DFT results

NbCoTe₂ (space group P3m1), neutral niobium monovacancy, 36-atom supercell by PBEsol+DMFT => maximum PM-phase persistent d-shell moment 0.610 μB, maximum short-time (τ = 0) d-shell moment 1.708 μB
SnSeTe (space group C2/m), (110) surface plane, t_film = 7.6 Å by DFT-r2SCAN => work function Φ 4.94 eV
Ru₇Ge₂Si₅ (space group P4/mmm) by r²SCAN+rVV10 => D(E) averaged from about 0.4 eV below to about 0.4 eV above EF 0.157 states/eV per atom
HfTiC₂, (100)-oriented film, roughly 10 Å in thickness, a {110} face of the cubic parent, outermost titanium substituted with molybdenum by DFT-HSE06 => D(E) averaged from about 0.2 eV below to about 0.2 eV above EF 0.297 states/eV per atom
Ta₇V₆ (space group R-3m), (10-11) surface plane, t_film = 8.6 Å by DFT-HSE06 => theoretical band-gap energy 0.00 eV
CaNi₄Si₂ (space group I4/mcm), (101) surface plane, t_film = 10.1 Å by PET-OMat-S (machine-learned potential) (remark: doubtful: the cells may differ in a second way, such as a distortion that only some of them made, so their differences needn't come from the stated change) => γ_surf 1.52 J/m^2
Ti₃WRu₄ (space group R-3m), (11-20) surface plane, t_film = 4.3 Å by DFT-HSE06 => theoretical band-gap energy 0.00 eV
BaCuBiAs (space group P4/nmm), (100) surface plane, t_film = 10.9 Å by DFT-PBEsol => γ_surf 0.65 J/m^2
Ba2CoSi2O7 (space group C2/c) by rev-vdW-DF2 => largest atomic spin magnetic moment 2.535 μB
Cu₃Sn (space group P6₃/mmc), hafnium on the copper site, 1 in every 18 substituted by DFT-r2SCAN (remark: doubtful) => energy of substitution 0.36 eV
L12 CoPt₃, molybdenum on the platinum site, 1 in every 24 substituted by DFT-r2SCAN (remark: doubtful) => D(E) averaged from about 0.4 eV below to about 0.4 eV above EF 0.769 states/eV per atom, spin polarization P close to the Fermi level -27.46 %, net spin magnetic moment per cell 20.59 μB, largest atomic spin magnetic moment 2.209 μB
MgCdCuZn₃O₆ (space group P3) by DFT-r2SCAN => D(E) averaged from about 0.4 eV below to about 0.4 eV above EF 0.256 states/eV per atom, spin polarization P close to the Fermi level -97.09 %, largest atomic spin magnetic moment 0.646 μB, mixing energy relative to MgCd₂Zn₃O₆ and MgCu₂Zn₃O₆ in the P31m structure 14.77 meV atom⁻¹
Sn₂HgBi₂ (space group P-1), (100) surface plane, t_film = 8.8 Å by DFT-PBEsol => ⟨dNN⟩ 3.074 Å, extent of the slab's atomic coordinates along the surface normal 7.584 Å, shortest nearest-neighbor distance 3.027 Å
monoclinic Pt₃Si, (110) surface plane, t_film = 13.6 Å by DFT-HSE06 => work function Φ 5.47 eV
Hf₃S₅Te (space group P3m1), iodine on the sulfur site (site 3 of 5), 1 in every 20 substituted by GAM => D(E) averaged from about 0.4 eV below to about 0.4 eV above EF 0.283 states/eV per atom
CaCo4In6 (space group I-42m) by DFT-PBEsol => single-crystal elastic constant C13 72.44 GPa, single-crystal elastic constant C33 140.8 GPa, single-crystal elastic constant C44 44.28 GPa, largest atomic spin magnetic moment 0.804 μB, ν_VRH 0.316, longitudinal wave velocity of the polycrystalline aggregate 4.259 km/s